Within HSE06, orthorhombic aluminum molybdate is found to have a calculated lowest direct bandgap of 5.34 eV and a calculated SOC-corrected band gap of 5.29 eV. Within HSE06, SrGdO(BO₃) (Pnma, No. 62) is found to have a calculated lowest direct bandgap of 5.70 eV. Zn₂MnV₃O₈ (C2/m, No. 12) was studied in r²SCAN+U, where its calculated lowest direct bandgap equals 0.61 eV. Within r²SCAN+rVV10, PdSO3 (P21/m) is found to have a calculated lowest direct bandgap of 1.46 eV. NaPuO(AsO4) (C2/c) was studied in HSE06, where its calculated lowest direct bandgap equals 2.87 eV. Within HSE06, BaYAgSe₃ (P2₁/m, No. 11) is found to have a calculated lowest direct bandgap of 1.79 eV and a calculated SOC-corrected band gap of 1.67 eV. Within HSE06, FrCl₅ (C2/m, No. 12) is found to have a calculated lowest direct bandgap of 3.53 eV, a calculated SOC-corrected band gap of 3.50 eV and a calculated direct gap E_g,dir with spin-orbit coupling included of 3.52 eV. SrC2O4·H2O (P-1) was studied in HSE06, where its calculated lowest direct bandgap equals 5.33 eV and its calculated SOC-corrected band gap equals 5.33 eV. Mg₂GeSe₄ (I4̄2m, No. 121) was studied in r²SCAN+rVV10, where its calculated lowest direct bandgap equals 2.67 eV. In the lab, Mg2GeSe4 (orthorhombic, Pnma) shows a band gap of 2.02 eV (single crystal). Within r²SCAN+rVV10, C21H36O8 (P1) is found to have a calculated lowest direct bandgap of 5.09 eV. Eu₂CuGe₄O₁₂ (P1̄, No. 2) was studied in HSE06, where its calculated lowest direct bandgap equals 3.10 eV. Within HSE06, K₃Ca₂HgF₉ (P3̄m1, No. 164) is found to have a calculated lowest direct bandgap of 5.67 eV, a calculated SOC-corrected band gap of 5.48 eV and a calculated direct gap E_g,dir with spin-orbit coupling included of 5.54 eV. Within HSE06, Na₃GdBr₆ (P2₁/c, No. 14) is found to have a calculated lowest direct bandgap of 5.28 eV. Na2PdO2 (Immm) was studied in r²SCAN, where its calculated lowest direct bandgap equals 2.17 eV. Na3Tl3FeO8 (C2/m) was studied in r²SCAN, where its calculated lowest direct bandgap equals 0.67 eV and its calculated SOC-corrected band gap equals 0.68 eV. Within HSE06, C₁₅H₁₅F₂NO₃ (P1̄, No. 2) is found to have a calculated lowest direct bandgap of 3.78 eV and a calculated SOC-corrected band gap of 3.76 eV. Within HSE06, Ba₅Ga₆H₂ (P3̄c1, No. 165) is found to have a calculated lowest direct bandgap of 0.96 eV and a calculated SOC-corrected band gap of 0.78 eV. Within HSE06, iron(III) bromide (R3̄, No. 148) is found to have a calculated lowest direct bandgap of 2.36 eV. YbAlAsO (Pmc2₁, No. 26) was studied in r²SCAN, where its calculated lowest direct bandgap equals 0.19 eV and its calculated SOC-corrected band gap equals 0.00 eV. aspartic acid (P2₁, No. 4) was studied in HSE06, where its calculated lowest direct bandgap equals 6.43 eV and its calculated SOC-corrected band gap equals 6.23 eV. KAu(IO₃)₄ (C2, No. 5) was studied in HSE06, where its calculated lowest direct bandgap equals 3.78 eV, its calculated SOC-corrected band gap equals 3.79 eV and its calculated direct gap E_g,dir with spin-orbit coupling included equals 3.82 eV. Within HSE06, AgNi₂IO₆ (R3, No. 146) is found to have a calculated lowest direct bandgap of 2.04 eV and a calculated SOC-corrected band gap of 1.90 eV. Within HSE06, V₂AtCl₅ (Pm, No. 6) is found to have a calculated lowest direct bandgap of 2.06 eV. Within HSE06, FrNbS4 (C2/c) is found to have a calculated lowest direct bandgap of 1.69 eV, a calculated SOC-corrected band gap of 1.69 eV and a calculated direct gap E_g,dir with spin-orbit coupling included of 1.69 eV.